| Formula | Symmetry | System | Method | Remark | Result |
|---|---|---|---|---|---|
| Ru | P63/mmc | ordered substitutional alloy with Hf occupying 1/16 of the Ru sites, P-6m2 Ru15Hf cell, zero net charge, [0001] tensile loading, transverse and shear stresses relaxed | r²SCAN | run without spin, though a magnetic state lies lower at the highest stress | volume change (at 1% tensile strain) 0.5 %; volume change (at 2.5% tensile strain) 1.3 %; volume change (at 5% tensile strain) 2.8 %; volume change (at 7.5% tensile strain) 4.3 %; volume change (at 10% tensile strain) 5.8 %; volume change (at 12.5% tensile strain) 7.2 % |
| cubic Rh | Fm-3m | [111] tensile test at a constant confining pressure of 4 GPa, other stresses relaxed, stress and strain measured from the hydrostatically compressed state | r²SCAN | run without spin, though a magnetic state lies lower at the highest stress; past the first instability in r2SCAN | volume change (at 25% tensile strain) 16.8 %; volume change (at 27.5% tensile strain) 18.5 % |
| hexagonal V2AlC | P63/mmc | MAX structure, stretched along [10-10] with every other stress component held at zero | r²SCAN | - | volume change (at 30% tensile strain) 15.7 %; volume change (at 32.5% tensile strain) 16.5 % |
| TiN | Fm-3m | ordered substitutional alloy with O occupying 1/8 of the N sites, neutral Ti8N7O cell of symmetry Fm-3m, in tension along [100], other stresses relaxed | r²SCAN | - | volume change (at 1% tensile strain) 0.6 %; volume change (at 2.5% tensile strain) 1.6 %; volume change (at 5% tensile strain) 3.2 %; volume change (at 7.5% tensile strain) 4.8 %; volume change (at 10% tensile strain) 6.5 %; volume change (at 11.2% tensile strain) 7.3 % |
| rhombohedral LiTaO3 | R3c | LiNbO3-type, equibiaxial tensile strain in the (11-20) plane, relaxed along the plane normal | r²SCAN | - | volume change (at 0.8% biaxial strain) 1.1 %; volume change (at 2% biaxial strain) 2.9 %; volume change (at 4% biaxial strain) 5.8 %; volume change (at 6% biaxial strain) 9.0 % |
| GaSb | F-43m | under a constant hydrostatic pressure of 4 GPa, in tension along [111], other stresses relaxed, stress and strain counted from the hydrostatic state | r²SCAN | - | volume change (at 15% tensile strain) 9.6 %; volume change (at 17.5% tensile strain) 11.4 %; volume change (at 20% tensile strain) 13.2 %; volume change (at 22.5% tensile strain) 15.1 %; volume change (at 25% tensile strain) 16.6 % |
| Ge | Fd-3m | ordered alloy with Ti on 1 of 16 Ge sites, neutral Ge15Ti cell of symmetry F-43m, in shear on (111) along [11-2], other stresses relaxed | r²SCAN | - | volume change (at 1.4% shear strain) 0.0 %; volume change (at 3.5% shear strain) 0.0 %; volume change (at 7% shear strain) -0.1 %; volume change (at 10.5% shear strain) -0.2 %; volume change (at 14% shear strain) -0.4 %; volume change (at 17.5% shear strain) -0.6 % |
| hexagonal Ge3N4 | P63/m | β-Si3N4 structure, uniaxial tensile stress along [0001] | r²SCAN | - | volume change (at 15% tensile strain) 7.8 %; volume change (at 17.5% tensile strain) 8.8 %; volume change (at 20% tensile strain) 8.9 %; volume change (at 22.5% tensile strain) 9.1 %; volume change (at 25% tensile strain) 9.0 % |
| orthorhombic IrSi | Pnma | structure type MnP, lattice parameters b < a < c, [100] tensile test under uniaxial stress conditions | r²SCAN | - | volume change (at 1% tensile strain) 0.3 %; volume change (at 2.5% tensile strain) 0.9 %; volume change (at 3.8% tensile strain) 1.3 %; volume change (at 4.4% tensile strain) 1.5 %; volume change (at 5% tensile strain) 1.7 %; volume change (at 5.6% tensile strain) 1.9 % |
| orthorhombic PdSi | Pnma | MnP-type, b < a < c, (101)[010] shear, all other stress components relaxed | r²SCAN | - | volume change (at 1.4% shear strain) 0.0 %; volume change (at 3.5% shear strain) 0.1 %; volume change (at 7% shear strain) 0.3 %; volume change (at 10.5% shear strain) 0.7 %; volume change (at 12.2% shear strain) 0.9 %; volume change (at 14% shear strain) 1.1 % |
| cubic Cu | Fm-3m | under (001)[110] shear, all other stress components relaxed | r²SCAN | past the first instability in r2SCAN | volume change (at 14% shear strain) 1.5 % |
| cubic Ni3Si | Pm-3m | L1₂, sheared along [11-2] on (111), normal and other shear stresses relaxed | r²SCAN | past the first instability in r2SCAN | volume change (at 7% shear strain) 0.2 %; volume change (at 10.5% shear strain) 0.4 %; volume change (at 14% shear strain) 0.6 %; volume change (at 14.9% shear strain) 0.7 %; volume change (at 15.8% shear strain) 0.7 %; volume change (at 17.5% shear strain) 0.8 % |